Calculated properties

According to HSE06 + spin-orbit coupling, CdIn4P4S (space group R3m) has a thermopower of the undoped material at 900 K assuming DOS-proportional scattering of -715 μV K⁻¹.

At the r²SCAN + spin-orbit coupling level, MgTiN2 (space group Pnma) (remark: The undoped crystal's own electrons and holes change the coefficient by 10 μV/K or more up to 10¹⁸ per cm³ at 900 K, and the second set's often at heavier doping and lower temperature too. Those values hang on the gap, and on giving electrons and holes the same relaxation time. r2SCAN usually makes a gap too narrow. HSE06 gives these bands a gap of 1.65 eV) shows a thermopower of the undoped material at 600 K assuming DOS-proportional scattering of 614 μV K⁻¹ and a thermopower of the undoped material at 900 K assuming DOS-proportional scattering of 430 μV K⁻¹.

At the r²SCAN + spin-orbit coupling level, cubic antiperovskite Ca3SiO (remark: The undoped crystal's own electrons and holes change the coefficient by 10 μV/K or more up to 10¹⁸ per cm³ at 300 K, up to 10¹⁹ at 600 K and up to 10¹⁹ at 900 K, and the second set's often at heavier doping and lower temperature too. Those values hang on the gap, and on giving electrons and holes the same relaxation time. r2SCAN usually makes a gap too narrow. HSE06 gives these bands a gap of 0.46 eV) shows a thermopower of the undoped material at 300 K assuming DOS-proportional scattering of -82 μV K⁻¹, a thermopower of the undoped material at 600 K assuming DOS-proportional scattering of -12 μV K⁻¹ and a thermopower of the undoped material at 900 K assuming DOS-proportional scattering of 13 μV K⁻¹.

At the HSE06 + spin-orbit coupling level, AgCu3In4Te8 (space group P1) shows a thermopower of the undoped material at 600 K assuming DOS-proportional scattering of -626 μV K⁻¹ and a thermopower of the undoped material at 900 K assuming DOS-proportional scattering of -415 μV K⁻¹.

At the HSE06 + spin-orbit coupling level, MoSeS (molybdenum sulfide selenide) (space group P-3m1) shows a thermopower of the undoped material at 600 K assuming DOS-proportional scattering of 573 μV K⁻¹ and a thermopower of the undoped material at 900 K assuming DOS-proportional scattering of 493 μV K⁻¹.

According to HSE06 + spin-orbit coupling, Cs2Te2 (space group Pbam) has a thermopower of the undoped material at 900 K assuming DOS-proportional scattering of 252 μV K⁻¹.

According to HSE06 + spin-orbit coupling, IrSb2 (space group P21/c) has a thermopower of the undoped material at 600 K assuming DOS-proportional scattering of 576 μV K⁻¹ and a thermopower of the undoped material at 900 K assuming DOS-proportional scattering of 368 μV K⁻¹.

According to r²SCAN + spin-orbit coupling, La4N2S3 (space group Pnnm) has a thermopower of the undoped material at 900 K assuming DOS-proportional scattering of -470 μV K⁻¹.

According to r²SCAN + spin-orbit coupling, In4P6N12S (space group Cm) (remark: The undoped crystal's own electrons and holes change the coefficient by 10 μV/K or more up to 10¹⁹ per cm³ at 900 K, and the second set's often at heavier doping and lower temperature too. Those values hang on the gap, and on giving electrons and holes the same relaxation time. r2SCAN usually makes a gap too narrow. HSE06 gives these bands a gap of 1.52 eV) has a thermopower of the undoped material at 600 K assuming DOS-proportional scattering of -446 μV K⁻¹ and a thermopower of the undoped material at 900 K assuming DOS-proportional scattering of -246 μV K⁻¹.

At the r²SCAN + spin-orbit coupling level, Pb3TiO6 (space group Cmc21) (remark: The undoped crystal's own electrons and holes change the coefficient by 10 μV/K or more up to 10¹⁸ per cm³ at 900 K, and the second set's often at heavier doping and lower temperature too. Those values hang on the gap, and on giving electrons and holes the same relaxation time. r2SCAN usually makes a gap too narrow. HSE06 gives these bands a gap of 1.93 eV) shows a thermopower of the undoped material at 900 K assuming DOS-proportional scattering of -631 μV K⁻¹.

At the DFT-HSE06 level, Dy3InC (space group Pm-3m) shows a thermopower of the undoped material at 300 K assuming DOS-proportional scattering of 21 μV K⁻¹, a thermopower of the undoped material at 600 K assuming DOS-proportional scattering of 18 μV K⁻¹ and a thermopower of the undoped material at 900 K assuming DOS-proportional scattering of 5 μV K⁻¹.

At the HSE06 + spin-orbit coupling level, KMgBi (space group P4/nmm) shows a thermopower of the undoped material at 300 K assuming DOS-proportional scattering of -730 μV K⁻¹, a thermopower of the undoped material at 600 K assuming DOS-proportional scattering of -363 μV K⁻¹ and a thermopower of the undoped material at 900 K assuming DOS-proportional scattering of -244 μV K⁻¹.

According to HSE06 + spin-orbit coupling, HgZnTe2 (space group Cm) has a thermopower of the undoped material at 600 K assuming DOS-proportional scattering of -613 μV K⁻¹ and a thermopower of the undoped material at 900 K assuming DOS-proportional scattering of -406 μV K⁻¹.

At the HSE06 + spin-orbit coupling level, Ba3Zn2As4 (space group C2/m) shows a thermopower of the undoped material at 300 K assuming DOS-proportional scattering of -9 μV K⁻¹, a thermopower of the undoped material at 600 K assuming DOS-proportional scattering of -15 μV K⁻¹ and a thermopower of the undoped material at 900 K assuming DOS-proportional scattering of -25 μV K⁻¹.

At the r²SCAN + spin-orbit coupling level, NiPdSi (space group P-62m) (remark: The undoped crystal's own electrons and holes change the coefficient by 10 μV/K or more up to 10²¹ per cm³ at 300 K, up to 10²¹ at 600 K and up to 10²¹ at 900 K, and the second set's often at heavier doping and lower temperature too. Those values hang on the overlap, and on giving electrons and holes the same relaxation time) shows a thermopower of the undoped material at 300 K assuming DOS-proportional scattering of 0 μV K⁻¹, a thermopower of the undoped material at 600 K assuming DOS-proportional scattering of -5 μV K⁻¹ and a thermopower of the undoped material at 900 K assuming DOS-proportional scattering of -17 μV K⁻¹.

According to HSE06 + spin-orbit coupling, ZrNiSi (space group Pnma) has a thermopower of the undoped material at 300 K assuming DOS-proportional scattering of -16 μV K⁻¹, a thermopower of the undoped material at 600 K assuming DOS-proportional scattering of -12 μV K⁻¹ and a thermopower of the undoped material at 900 K assuming DOS-proportional scattering of -11 μV K⁻¹.